Simulation summary

1. wurtzite Al0.67Sc0.33N in which Hf replaces 8.33% of the cations and C replaces 8.33% of the anions, stress-free, one quasi-random Al28Sc16Hf4C4N44 cell, single domain: DFT (PBEsol) (remark: not checked against measurements) C11 283 GPa, C12 159 GPa, C13 133 GPa, C33 157 GPa, C44 106 GPa
2. CH3OH* dissociating into CH2OH* and H* on Mo (110) precovered with 1.1 methylbenzene per square nanometre, 1.75 nm² cell: harmonic transition-state theory on r2SCAN+rVV10//rev-vdW-DF2 (remark: the same calculation in rev-vdW-DF2 missed its lab check on clean surfaces' barriers) log10 k_fwd (s⁻¹) at 200 °C 6.0, log10 k_fwd (s⁻¹) at 300 °C 7.0, log10 k_fwd (s⁻¹) at 400 °C 7.7, log10 k_b (s⁻¹ per site, unit coverages) at 300 °C 1.8
3. the reaction MoF5* + H* → MoF4* + HF* on Mo/N-terminated β-Mo2N(001): harmonic transition-state theory on optB88-vdW//rev-vdW-DF2 (remark: the same calculation in rev-vdW-DF2 missed its lab check on barriers; a lower minimum than the products' lies just after the saddle; the path's real top is probably higher; only an estimate, as no saddle converged) log10 k_b (s⁻¹ per site, unit coverages) at 300 °C 8.4
4. gaseous CuH(acac), name: (acetylacetonato)hydridocopper: G0W0@ωB97X-D3(BJ)//ωB97X-D3(BJ) (remark: not checked against measurements) binding energy of occupied level 7 counted down from the HOMO, degenerate levels counted once 11.3 eV, binding energy of occupied level 8 counted down from the HOMO, degenerate levels counted once 11.5 eV, binding energy of occupied level 9 counted down from the HOMO, degenerate levels counted once 11.8 eV, binding energy of occupied level 10 counted down from the HOMO, degenerate levels counted once 11.9 eV, binding energy of occupied level 11 counted down from the HOMO, degenerate levels counted once 12.3 eV, binding energy of occupied level 12 counted down from the HOMO, degenerate levels counted once 12.4 eV
5. monoclinic ZrO2 (P21/c), Hf on Zr's site next to Hf on Zr's site, charge 0: r2SCAN meta-GGA (remark: such values missed their lab check, which had only other elements) initial-state contribution to the Zr 3d XPS binding-energy shift from the pristine crystal, averaged over 2 atoms 5.0 Å from the defect centre 0.00 eV
6. amorphous LaAlO3, reaction Al-O + H2 → Al-H + H-O of one molecule with one Al-O bond, at one 1.78 Å bond picked as typical, with the attacked Al bonded to 4 O, and the leaving O to 2 Al and 1 La at angles of 114° and 122° to the bond: transition-state theory on r2SCAN+rVV10 (remark: not checked against measurements; a learned potential made the glass; other bonds change too; includes the molecule's move from another atom, where it may react more easily; no tunnelling or back reaction) lg A at 25 °C (prefactor A in s⁻¹, incl. ZPVE contribution) 12.2, lg A at 400 °C (prefactor A in s⁻¹, incl. ZPVE contribution) 12.3, lg A at 900 °C (prefactor A in s⁻¹, incl. ZPVE contribution) 12.3
7. Ge(001)-(2×1) with no spectator adsorbates around the reaction site, reaction CH3* → CH2* + H* (decomposition of an adsorbed fragment; the group's H moves to a surface Ge atom that is three or more bonds from its site) at the two atoms of one dimer (Ge-CH3 and Ge-H), 2.56 nm² cell: transition-state theory on rev-vdW-DF2//r2SCAN+rVV10 (remark: r2SCAN+rVV10 missed its lab check on barriers; a lower path may exist; may be too high, as neighbouring dimers tilt alike at a saddle) log10 of the rate coefficient for crossing the barrier, in s⁻¹, at 300 °C -9.7, log10 of the rate coefficient for crossing the barrier, in s⁻¹, at 400 °C -6.3, log10 of the rate coefficient for crossing the barrier, in s⁻¹, at 500 °C -3.8
8. Ga in place of one Si atom 5.1 Å below the Si/Ti-terminated Ti5Si3(0001) surface: rev-vdW-DF2 Ga height above the topmost atoms of the clean surface -5.11 Å, Δr(Ga) relative to the lattice site 0.02 Å, nearest-neighbor Ga–Ti distance 2.59 Å, nearest-neighbor Ga–Si distance 2.97 Å, Bader charge on Ga -1.36 e, maximal displacement magnitude among host atoms 0.07 Å
9. Ga7AlAs8 (F-43m), Rh on Ga's site, an ordered alloy, on the 4a site with 4 As neighbours at a mean 2.46 Å: DD-RSH-CAM (remark: spin-orbit coupling matters here, and is left out; less sure for a partly filled d or f shell) (-1/-2) thermodynamic transition level above the valence band edge 1.35 eV, (-1/-2) thermodynamic transition level below the conduction band edge 0.36 eV
10. single Sn atom adsorbed at the B step edge (triangular microfacet) of Ru(0001): transition-state theory on PBEsol (remark: the same calculation in r2SCAN+rVV10 missed its lab check on barriers) hop frequency per pathway along the bottom of the step at 25 °C 420000 s⁻¹, hop frequency per pathway along the bottom of the step at 100 °C 8.9e+06 s⁻¹, hop frequency per pathway along the bottom of the step at 250 °C 2.9e+08 s⁻¹, hop frequency per pathway along the bottom of the step at 400 °C 2e+09 s⁻¹
11. amorphous SiO2 with a surface OH density of 4.1 nm⁻², band of the antisymmetric Si-O stretch of O bonded to two Si (one mode per cell) at the reacting site after the step O-H* + SiH3(NiPr2) → O-SiH3* + HNiPr2, 1.5 nm² cell: r2SCAN+rVV10 (remark: one small patch, and a learned potential made the glass; the product may have lower forms) average interatomic distance in the bonds that stretch 1.622 Å, interatomic force constant along the bond axis, from the Cartesian Hessian 26.7 eV/Å²
12. Al3O3N with an amorphous structure, reaction Al-N + H2 → Al-H + H-N of one molecule with one Al-N bond, at one 1.85 Å bond picked as typical, with the attacked Al bonded to 2 O and 2 N, and the leaving N to 4 Al at angles of 85°, 107° and 125° to the bond, before the molecule comes: r2SCAN+rVV10 (remark: a learned potential made the glass) Bader charge on the attacked Al atom 2.44 e, partial charge (Bader) on the leaving N -2.38 e